Calculations on Li2Zn in P6/mmm with PBE yield a formation enthalpy of -0.14 eV per atom.
Calculations on TaVW2 in P2/m with r²SCAN (remark: doubtful: it includes the strain energy of another functional's geometry) yield a formation enthalpy of -0.05 eV per atom.
Calculations on Mn2TiAg6F18 in P-3m1 with PBE+U yield a formation enthalpy of -2.21 eV per atom.
Calculations on TiZrBa2O6 in P4mm with PBEsol yield a formation enthalpy of -3.30 eV per atom.
With SCAN, we obtain for InScY2N4 in R3m (remark: doubtful: it includes the strain energy of another functional's geometry) a formation enthalpy of -1.52 eV per atom.
With MACE-MPA-0 (machine-learned potential), we obtain for TiZr2Mo2N5 in R-3m a formation enthalpy of -1.10 eV per atom.
With PBE+D3(BJ), we obtain for AlGaIn2N4 in R3m a formation enthalpy of -0.42 eV per atom.
Calculations on Al2Co3Ni3 in P-6m2 with LDA yield a formation enthalpy of -0.32 eV per atom.